Computed values

formula	symmetry	system	method	remark	result
tetragonal tantalum dioxyfluoride	P4/mmm, no. 123	-	r²SCAN	doubtful: it includes the strain energy of another functional's geometry	formation energy -3.11 eV per atom
As1 Cd2 I1	-	2D sheet	rSCAN	doubtful	electron affinity χ 3.81 eV
Sb2 Se1 Te2	-	2D sheet	PBEsol+D3(BJ)	doubtful	E_vac − E_VBM 5.33 eV
hexagonal Se4 Ta1 W1	P-6m2, no. 187	-	PBE+D3(BJ)	-	atomic volume 20.5 Å³/atom